DFT results

Crystal, Space group, Case, experiment, Method, Result
C2N2Te3, Pnma, +2.4% biaxial strain in the (100) plane, -, r2SCAN+D3(BJ), lattice constant a 10.03 Å; lattice constant b 15.01 Å; lattice constant c 4.896 Å; density 3.920 g/cm³; mean distance to the nearest neighbour 1.644 Å; shortest distance from Te to its first shell of neighbours 2.059 Å
Mn3ZnC2, P6_3/mmc, spins ferromagnetic, -, GGA-PBEsol, lattice constant a 2.851 Å; lattice constant c 16.86 Å; density 7.111 g/cm³; mean distance to the nearest neighbour 2.042 Å
GdCuO2, R-3m, -, -, GGA-PBEsol, lattice constant a 3.589 Å; lattice constant c 16.93 Å; density 6.668 g/cm³; mean distance to the nearest neighbour 1.928 Å
Sn3Te4, C2/m, at 4.5 GPa, -, GGA-PBEsol, lattice constant a 15.87 Å; lattice constant b 4.003 Å; lattice constant c 7.042 Å; density 7.119 g/cm³; mean distance to the nearest neighbour 2.970 Å
NbSi2O6, P-31m, -0.75% uniaxial strain along [0001], -, r²SCAN, lattice constant a 4.639 Å; lattice constant c 4.400 Å; density 4.963 g/cm³; mean distance to the nearest neighbour 1.810 Å; shortest distance from Nb to its first shell of neighbours 2.069 Å; longest distance from Nb to its first shell of neighbours 2.069 Å
Au5Ag4Sb, P3m1, at 16 GPa, -, r²SCAN, lattice constant a 4.382 Å; lattice constant c 10.95 Å; density 14.03 g/cm³; mean distance to the nearest neighbour 2.636 Å; shortest distance from Sb to its first shell of neighbours 2.660 Å; longest distance from Sb to its first shell of neighbours 3.154 Å
NiCo3Si8, Cmmm, -2.4% biaxial strain in the (001) plane, -, r²SCAN, lattice constant a 7.353 Å; lattice constant b 10.39 Å; lattice constant c 3.832 Å; density 5.220 g/cm³; mean distance to the nearest neighbour 2.259 Å; shortest distance from Co to its first shell of neighbours 2.252 Å
W2Ir3Co3, P-6m2, +1.5% biaxial strain in the (11-20) plane, -, GGA-PBEsol, lattice constant a 5.400 Å; lattice constant c 4.247 Å; density 17.58 g/cm³; mean distance to the nearest neighbour 2.613 Å; shortest distance from Ir to its first shell of neighbours 2.588 Å; longest distance from Ir to its first shell of neighbours 2.771 Å
gray arsenic, -, -, "a = 3.76, c = 10.548 Å (trigonal), density = 5.778 g/cm³ (α, rhombohedral)", r2SCAN+D3(BJ), lattice constant a 3.754 Å; density 5.743 g/cm³; mean distance to the nearest neighbour 2.513 Å; shortest distance from As to its first shell of neighbours 2.513 Å; longest distance from As to its first shell of neighbours 2.513 Å
GaAl3As2P2, Pm, -3% uniaxial strain along [010], -, r²SCAN, lattice constant a 5.635 Å; lattice constant b 3.823 Å; lattice constant c 7.887 Å; density 3.543 g/cm³; mean distance to the nearest neighbour 2.377 Å; shortest distance from Al to its first shell of neighbours 2.361 Å
SnAu2SbBi2, Cm, at 2 GPa, -, GGA-PBEsol, lattice constant a 8.049 Å; lattice constant b 4.700 Å; lattice constant c 8.805 Å; density 11.15 g/cm³; mean distance to the nearest neighbour 2.854 Å; shortest distance from Sn to its first shell of neighbours 2.812 Å
Au5Ni4, C2/m, no spin, -, GGA-PBEsol, lattice constant a 8.736 Å; lattice constant b 3.695 Å; lattice constant c 8.284 Å; density 15.95 g/cm³; mean distance to the nearest neighbour 2.641 Å
CsNaBr2, P4/nmm, +0.75% biaxial strain in the (001) plane, -, HSE, lattice constant a 5.498 Å; lattice constant c 10.59 Å; density 3.276 g/cm³; mean distance to the nearest neighbour 3.014 Å; shortest distance from Na to its first shell of neighbours 2.794 Å; longest distance from Na to its first shell of neighbours 2.897 Å
Ga2Al2N3P, Cm, +2% uniaxial strain along [001], -, r²SCAN, lattice constant a 12.33 Å; lattice constant b 3.301 Å; lattice constant c 5.852 Å; density 4.211 g/cm³; mean distance to the nearest neighbour 1.984 Å; shortest distance from N to its first shell of neighbours 1.917 Å
V5S4Se6, P3m1, -1.2% uniaxial strain along [1-100], -, r2SCAN+D3(BJ), lattice constant a 3.237 Å; lattice constant c 30.25 Å; density 5.145 g/cm³; mean distance to the nearest neighbour 2.388 Å; shortest distance from Se to its first shell of neighbours 2.446 Å; longest distance from Se to its first shell of neighbours 2.478 Å
CoPtPdSi3, P4mm, at 15 GPa, -, r²SCAN, lattice constant a 2.827 Å; lattice constant c 9.056 Å; density 10.20 g/cm³; mean distance to the nearest neighbour 2.467 Å; shortest distance from Co to its first shell of neighbours 2.353 Å; longest distance from Co to its first shell of neighbours 2.363 Å